First-principles data

Calculations on Ta₃Ti₃WIr₅ (No. 35) with r2SCAN+rVV10+SOC yield a density of states within about 0.4 eV of the Fermi level of 0.611 states/eV per atom.
Calculations on Ta₃WAs₄ (No. 6) with DFT (LDA) (remark: doubtful: it includes the strain energy of another functional's geometry) yield an energy relative to the Cc order of -0.778 meV/atom.
Calculations on NiMoF6 (R-3) (+1.2% uniaxial strain along [0001]) with hybrid DFT (HSE06) yield a theoretical smallest direct gap of 2.342 eV, a largest spin moment on one atom of 1.805 μB, an energy relative to the unstrained cell of 0.336 meV/atom and a uniaxial stress, positive in tension of 0.697 GPa.
With DFT-PBEsol, we obtain for Mn₇Ga (No. 139) a volume of 11 Å³ per atom.